r2SCAN ΔSCF on r2SCAN+rVV10 geometries run on hydroxylated monoclinic HfO2(-111), with 2.3 terminal OH and 2.3 bridging OH per nm², surface Hf atom (bonded to 5 O, and to S of the adsorbate; 1.6 Å below the adsorbate-free surface's top heavy atom) beside adsorbed atomic S, coverage 0.76 per nm² (remark: its lab check passed, but had no case like this; its calibration, in a metal, may not carry over; a bond of the surface opens; less sure for a transition metal in a compound) finished: E_B(Hf 4f7/2) (adsorbate-free surface E_vac = 0, calibrated to one experimental line) = 21.31 eV
HSE06 ΔSCF on r2SCAN+rVV10 geometries run on hydroxylated α-cristobalite SiO2(101) (single silanols, 4.9 OH/nm²), Hf atom (in C8H20HfN2; bonded to 2 N, and to 2 O of the surface) of the adsorbed product of the step O-Hf(NEt2)3* + H → O-Hf(NEt2)2* + HNEt2 (earlier: Hf(NEt2)4 binds at O-H and loses NEt2 as HNEt2), surface coverage 0.61 nm⁻² (remark: its lab check passed, but had no case like this; its calibration, in a metal, may not carry over; the product may have lower forms; about the mean of a spin-split line; less sure for a transition metal in a compound) finished: E_B(Hf 4f7/2) (adsorbate-free surface E_vac = 0, calibrated to one experimental line) = 20.39 eV